{"compound": "an extra Rh atom in amorphous SrTiO3", "system": "charge +2, Fermi level at mid-gap, mean over cells' lowest sites", "method": "DD-PBE0 on r2SCAN geometries", "remark": "not checked against measurements; a learned potential made the glass", "E_sol (ref. free Rh atom) [eV]": -3.39}
{"compound": "3C-SiC", "space_group": "F-43m", "system": "vacancy of C next to interstitial H, 3C polytype, charge +3, nearly C3v symmetry, atom: the defect's H, with 2 Si as neighbours", "method": "r²SCAN", "remark": "the H fills the vacancy", "on-site IFC along the stiffest principal axis (rest of the lattice fixed) [eV/Å²]": 2.68, "middle eigenvalue of the on-site force-constant matrix with all other atoms held fixed [eV/Å²]": 1.68, "on-site IFC (softest axis, other atoms fixed) [eV/Å²]": 1.44, "decrease in harmonic zero-point energy on replacing hydrogen with deuterium [meV]": 38}
{"compound": "planar-constrained hexagonal h-Al0.75Sc0.25N doped with Si on 6.25% of cation sites and charge-balanced by 2.08% cation vacancies", "system": "lattice-matched in plane to wurtzite (0001), biaxially strained by 0%, one SQS supercell (Al32Sc12Si3N48)", "method": "r²SCAN", "remark": "not checked against measurements", "a-axis length [angstrom]": 3.216, "c [angstrom]": 4.516}
{"compound": "non-crystalline GeS2", "system": "reaction S-S + HCl → S-Cl + H-S of one molecule with one S-S bond, at one 2.06 Å bond picked for a low transition state, with the attacked S bonded to 1 S and 1 Ge, and the leaving S to 2 S at an angle of 107° to the bond", "method": "rev-vdW-DF2 on r2SCAN+rVV10 geometries", "remark": "not checked against measurements; a learned potential made the glass", "initial-state energy (molecule next to the bond) referenced to the free gas and the bare glass [eV]": -0.11}
{"compound": "gaseous ZrCl3(NHtBu)", "system": "name: (tert-butylamido)trichlorozirconium", "method": "G0W0@ωB97X-D3(BJ)//ωB97X-D3(BJ)", "remark": "not checked against measurements", "electron binding energy of occupied level 19, numbered downward from the highest with degenerate levels taken together [eV]": 24.4, "electron binding energy of occupied level 20, numbered downward from the highest with degenerate levels taken together [eV]": 27.7, "electron binding energy of occupied level 21, numbered downward from the highest with degenerate levels taken together [eV]": 38.1}
{"compound": "dissociation of adsorbed Ir(CH2CHCH2)(CO)3 into adsorbed Ir(CH2CHCH)(CO)3 and H on H-precovered Ir(211) (5.5 H atoms per nm²)", "system": "surface cell area 1.82 nm²", "method": "RPBE//rev-vdW-DF2", "transition-state energy relative to the gas-phase reactant [eV]": -0.36}
{"compound": "surface reaction PF(ads) → F(ads) + P(ads) on Pt(111)", "method": "r2SCAN+rVV10//rev-vdW-DF2", "remark": "not checked against measurements", "ΔE of reaction with adsorbates at infinite separation [eV]": 1.29}
{"compound": "amorphous ternary oxide containing indium and gallium in a mole ratio of 3 to 1", "system": "O atom (bonded to 4 In; to 3 In without the defect; 3.75 Å from the defect) at interstitial H (charge -1; as a hydroxyl; nearest metals Ga at 2.4 Å, In at 2.4 Å, In at 2.5 Å, In at 2.7 Å and In at 3.5 Å)", "method": "LAK on r2SCAN geometries", "remark": "such values missed their lab check; a learned potential made the glass; metals trap two of the electrons, and in HSE06 such forms are almost never as stable as charge +1; includes a lasting rearrangement of the glass", "nuclear quadrupole coupling constant C_Q of ¹⁷O [MHz]": 3.70}